Simulation summary

According to PBE+U, the manganese titanium tin oxide Mn4TiSnO8 [I-4m2] has an E_f of -2.3 eV/atom. At the r2SCAN level, the gallium aluminum selenide GaAlSe3 [Cm] (remark: doubtful: it includes the strain energy of another functional's geometry) shows an E_f of -0.7 eV/atom. According to revTPSS, CaCuOTe [Cmcm] (remark: doubtful: it includes the strain energy of another functional's geometry) has an E_f of -1.2 eV/atom. At the PET-OMat-S (machine-learned potential) level, the cobalt copper antimonide Co3Cu3Sb2 [P4mm] shows an E_f of 0.1 eV/atom.